{"formula": "Ti4VN4", "sg": "I4/m", "case": "(001) surface, 6.3 Å film", "xc": "DFT-HSE06", "magnetic moment [μB per atom]": 0.16}
{"formula": "monoclinic Pb3CdSSe3 (010) surface", "sg": "No. 8", "case": "t_film = 8.4 Å", "xc": "r²SCAN+rVV10", "computed VBM–CBM gap [eV]": 1.76}
{"formula": "tetragonal Pd7BiTe2 (100) surface", "sg": "No. 139", "case": "t_film = 8.7 Å", "xc": "DFT-HSE06", "work function [eV]": 4.67}
{"formula": "rhombohedral V2Mo2Al3 (0001) surface", "sg": "No. 166", "case": "t_film = 12.3 Å", "xc": "AM05", "density of states within about 0.2 eV of the Fermi energy [states/eV per atom]": 0.786}